Computed values

Compound & Space group & Case & Method & Remark & Highest phonon wavenumber at q = 0 (without LO–TO splitting) [cm^-1] \\
\hline
Au$_{2}$Ag$_{8}$InSb & #12 & - & PET-MAD-S 1.6 (machine-learned potential) & without LO-TO splitting & 149 \\
TaNbMo8 & Cmmm & - & MACE-MPA-0 (machine-learned potential) & without LO-TO splitting & 249 \\
MgHg$_{3}$ZnTe$_{5}$ & #160 & +2.4% strain along the [11-20] axis, no transverse cell relaxation & r²SCAN & doubtful: differences from other cells or methods may come from unequal k-meshes, smearings or other settings; without LO-TO splitting & 253 \\
LaAsO$_{4}$ & #141 & - & PBEsol & without LO-TO splitting & 827 \\
CaLaCu$_{2}$As$_{2}$ & #164 & - & SevenNet-0 (machine-learned potential) & without LO-TO splitting & 169 \\
Rb$_{2}$AgTlI$_{4}$ & #10 & - & LDA & without LO-TO splitting & 112 \\
VNO$_{2}$F$_{6}$ & #65 & pressure: 1 GPa & rVV10 & without LO-TO splitting & 2322 \\
Cd$_{7}$Se$_{5}$Te$_{2}$ & #166 & - & PBEsol & without LO-TO splitting & 160 \\
LaScO$_{3}$ & #194 & - & PBEsol & without LO-TO splitting & 685 \\
LuOsSi$_{3}$ & #107 & - & r²SCAN & without LO-TO splitting & 440 \\
NiTi & P21/m & +2% uniaxial strain along [100] & r²SCAN & without LO-TO splitting & 259 \\
KAgPo & #129 & - & SOGGA & without LO-TO splitting & 125 \\